r2SCAN meta-GGA run on NbGa3 [No. 139] finished: D(E) averaged from about 0.2 eV below to about 0.2 eV above E_F = 0.138 states/eV per atom
DFT (PBE) run on BaTa3O6 [No. 160] finished: D(E) averaged from about 0.2 eV below to about 0.2 eV above E_F = 0.322 states/eV per atom
DFT (PBEsol) run on WReO6 [No. 123], at 8 GPa finished: D(E) averaged from about 0.2 eV below to about 0.2 eV above E_F = 0.159 states/eV per atom
DFT (PBE) run on Hg2STe [Pmmn] finished: D(E) averaged from about 0.2 eV below to about 0.2 eV above E_F = 0.435 states/eV per atom